DFT results

crystal, case, theory, remark, "summed infrared intensity of their stretches (before the step, field normal to the surface) [km/mol]"
hydroxylated (-111) face of monoclinic-phase HfO2 with singly coordinated OH at 2.3 nm⁻² and bridging OH at 2.3 nm⁻², "those unreacted O-H bonds that were held in place (4 per cell) around the step OH* + MeSO3H → O3SMe* + H2O, in-plane cell area of 1.3 nm²", finite-field PBEsol, not checked against measurements; each bond is taken as a local mode, 104